Computed values

According to PBEsol, MnTe4 (P4/mcc, tetragonal) (remark: not the ground state) has a N(E) within ~0.4 eV of EF of 0.622 states/eV per atom, a DOS spin polarization near EF of 40.72 %, an elastic stiffness constant C11 of 78.73 GPa, an elastic stiffness constant C12 of 26.33 GPa, an elastic stiffness constant C13 of 11.39 GPa and an elastic stiffness constant C33 of 49.43 GPa.
According to r²SCAN, Pt3CdMgSi (R3m, rhombohedral) (remark: doubtful: the average over energy may be far from the value at the Fermi level itself, and can even change the other way) has a N(E) within ~0.4 eV of EF of 0.245 states/eV per atom.